When Pb<sub>2</sub>SSe (P3m1) is calculated with r2SCAN, the formation energy from the elements is -0.62 eV per atom.
We ran PBEsol on Ni<sub>2</sub>CaP<sub>2</sub> (I4/mmm) and found that its formation energy from the elements is -0.94 eV per atom.
We ran SCAN on YTi3N4 (Pm-3m) (remark: doubtful: it includes the strain energy of another functional's geometry) and found that its formation energy from the elements is -1.74 eV per atom.
When HfSiSe<sub>4</sub> (I4<sub>1</sub>/amd) is calculated with MACE-MPA-0 (machine-learned potential), the formation energy from the elements is -0.68 eV per atom.